First-principles data

B5AlN6 in R3, -1% uniaxial strain along [0001] | HSE06@PBE | calculated electronic band gap 6.7 eV